{"formula": "hexagonal SrBaO2", "sg": "P-6m2, No. 187", "case": "(11-20) slab, 3.6 Å thin film", "xc": "rigid-ion Morse (force field)", "surface energy [J m-2]": 0.97}
{"formula": "monoclinic MnTiO4", "sg": "P2/c, No. 13", "case": "neutral Mn-on-Ti antisite defect (Mn_Ti), 24-atom supercell", "xc": "PBEsol+DMFT", "remark": "not the ground state", "maximum long-time d-shell magnetic moment in the paramagnetic phase [μ_B]": 2.944, "largest equal-time local magnetic moment of any d shell [μ_B]": 3.145}
{"formula": "trigonal Cu9NiPt2", "sg": "P-3m1, No. 164", "case": "Ga atom occupying a Pt lattice site (Ga_Pt), on 1 of 6 sublattice sites", "xc": "HSE06", "substitution energy E_sub [eV]": -0.38}
{"formula": "orthorhombic Mo6VNb", "sg": "Amm2, No. 38", "case": "Hf atom occupying a Nb lattice site (Hf_Nb), on 1 of 4 sublattice sites", "xc": "r2SCAN+SOC", "density of states within about 0.4 eV of the Fermi energy [states/eV per atom]": 0.515}
{"formula": "La2NiRuO6", "sg": "P21/c", "case": "(010) surface, 11.3 Å film", "xc": "HSE06", "ionization potential [eV]": 5.35}
{"formula": "orthorhombic ZnCa2O3", "sg": "Immm, No. 71", "xc": "MACE-MPA-0 (machine-learned potential)", "ΔE_f [eV atom⁻¹]": -2.50}
{"formula": "monoclinic Nb6C5", "case": "vanadium atom occupying a Nb lattice site (site 1 of 2), on 1 of 18 sublattice sites", "xc": "HSE06", "substitution energy E_sub [eV]": 0.59}
{"formula": "orthorhombic In9Au3Sr2Ba", "sg": "Fmm2, No. 42", "xc": "r²SCAN", "ΔE_f [eV atom⁻¹]": -0.58}
{"formula": "orthorhombic W2MgO6", "sg": "Pmn21, No. 31", "case": "Ca atom occupying a Mg lattice site (Ca_Mg), on 1 of 4 sublattice sites", "xc": "r²SCAN", "density of states within about 0.4 eV of the Fermi energy [states/eV per atom]": 0.282}
{"formula": "tetragonal Nb4Ba3KO12", "sg": "P4/mmm, No. 123", "case": "neutral Nb vacancy defect (v_Nb), 40-atom supercell", "xc": "GGA-PBEsol", "density of states within about 0.4 eV of the Fermi energy [states/eV per atom]": 0.103}
{"formula": "orthorhombic Zn2Au2Ti", "sg": "Cmcm, No. 63", "case": "(010) slab, 8.6 Å thin film", "xc": "r²SCAN", "surface energy [J m-2]": 1.17}
{"formula": "α-Zn3P2", "sg": "P42/nmc", "case": "Co substituting for Zn (site 2 of 3), 1 in 24", "xc": "HSE06", "calculated maximum bandgap in the neighbourhood of the Fermi energy [eV]": 1.092, "calculated HOMO-LUMO energy gap ΔE_HL [eV]": 1.092, "total spin moment per cell [μ_B]": 3, "largest local magnetic moment (spin contribution) [μ_B]": 2.430, "measured": "undoped Zn3P2 (tetragonal, P42/nmc): band gap = 1.5 eV (direct)"}
{"formula": "tetragonal Pt2W5Ta", "sg": "P-4m2, No. 115", "xc": "EAM (force field)", "transverse acoustic velocity v_T in polycrystalline form [km/s]": 2.515, "Debye temperature from elastic constants [K]": 327.3}
{"formula": "hexagonal AlV4C2P", "sg": "P-6m2, No. 187", "xc": "GGA-PBEsol", "density of states within about 0.2 eV of the Fermi energy [states/eV per atom]": 0.445, "polycrystalline shear modulus in the Voigt-Reuss-Hill approximation [GPa]": 150.2, "polycrystalline Young's modulus (Hill) [GPa]": 362.2, "second-order elastic constant C11 [GPa]": 378.6, "second-order elastic constant C12 [GPa]": 88.94, "second-order elastic constant C13 [GPa]": 138.3}
{"formula": "cubic RhIrTiMg", "sg": "F-43m, No. 216", "case": "Fe atom occupying a Rh lattice site (Fe_Rh), on 1 of 8 sublattice sites", "xc": "r²SCAN", "a [angstrom]": 6.136, "mean distance between the dopant and its 8 nearest neighbours [angstrom]": 2.621, "atomic volume change ΔΩ/Ω_0 [%]": -0.640}
{"formula": "monoclinic Al2Ga3InAs6", "sg": "C2, No. 5", "case": "(100) slab, 12.1 Å thin film", "xc": "GGA-PBEsol", "ionization potential [eV]": 5.09}
{"formula": "orthorhombic AlZn2Cu", "sg": "Pmmn, No. 59", "case": "(100) slab, 6.4 Å thin film", "xc": "r²SCAN", "density of states within about 0.2 eV of the Fermi energy [states/eV per atom]": 0.295}
{"formula": "CoPdZrSi2", "sg": "F222", "xc": "PET-OMat-S (machine-learned potential)", "K_0 [GPa]": 166}
{"formula": "cubic Ga2IrCr", "sg": "Fm-3m, No. 225", "case": "(110) slab, 6.4 Å thin film", "xc": "r²SCAN", "total magnetic moment per atom [Bohr magnetons per atom]": 0.91}
{"formula": "tetragonal NiCoMo2", "sg": "I4/mmm, No. 139", "case": "(100) slab, 3.7 Å thin film", "xc": "SevenNet-0 (machine-learned potential)", "surface energy [J m-2]": 2.16}
{"formula": "orthorhombic Au2Nb", "sg": "Cmmm, No. 65", "xc": "r²SCAN", "density of states within about 0.4 eV of the Fermi energy [states/eV per atom]": 0.336, "polycrystalline shear modulus in the Voigt-Reuss-Hill approximation [GPa]": 71.04, "polycrystalline Young's modulus (Hill) [GPa]": 190.2, "Poisson's ratio (Voigt–Reuss–Hill average)": 0.339, "isotropic aggregate V_P [km/s]": 4.312, "transverse acoustic velocity v_T in polycrystalline form [km/s]": 2.130}
{"formula": "tetragonal Ag3PdHf2", "sg": "P4mm, No. 99", "case": "Cu atom occupying a Pd lattice site (Cu_Pd), on 1 of 4 sublattice sites", "xc": "r²SCAN", "DOS spin polarization near E_F [%]": 4.33, "total spin moment per cell [μ_B]": 1.193, "largest local magnetic moment (spin contribution) [μ_B]": 0.248}
{"formula": "tetragonal AlPt3", "sg": "P4/mbm, No. 127", "case": "Cu atom occupying a Pt lattice site (Cu_Pt) (site 2 of 3), on 1 of 24 sublattice sites", "xc": "r2SCAN+SOC", "density of states within about 0.4 eV of the Fermi energy [states/eV per atom]": 0.478}
{"formula": "monoclinic VBa2SeS3", "sg": "P21, No. 4", "xc": "HSE06", "total magnetic moment per atom [Bohr magnetons per atom]": 0.14}